DFT results

r2SCAN+rVV10 run on orthorhombic Cu2Se4SnTl2 in Fmm2, Sn_{Se}[0] (site 1 of 2), 36-atom host supercell finished: calculated gap between filled and empty levels = 0.000 eV
DD-RSH-CAM run on trigonal Al3As4In3P2 in P3m1, Si_{P} (next to 4 Al), sublattice concentration 1/6 finished: calculated gap between filled and empty levels = 0.000 eV
r2SCAN run on rhombohedral Ge2Sr in R-3m, Va_{Ge}[0] (site 2 of 2), 24-atom host supercell finished: calculated gap between filled and empty levels = 0.148 eV
LDA run on monoclinic AsGa4NP2 in Pm, As_{P}[0] (site 2 of 2), 32-atom host supercell finished: calculated gap between filled and empty levels = 0.000 eV
HSE06 run on chalcopyrite BCuSe2, Cl_{Se}, sublattice concentration 1/16 finished: calculated gap between filled and empty levels = 0.000 eV
DD-r2SCANH run on triclinic Hf3O12Sr4Zr in P-1, K_{Sr} (site 2 of 2), sublattice concentration 1/8 finished: calculated gap between filled and empty levels = 0.000 eV, net spin moment of the cell = 1 μB, largest spin moment on one atom = 0.133 μB
mBEEF run on monoclinic CuI2O6 in P21/m finished: calculated gap between filled and empty levels = 1.308 eV
PBEsol run on Cu2ZnSnS4 in I-42m, Hg substituting for Zn, 1 in 4 finished: calculated gap between filled and empty levels = 0.000 eV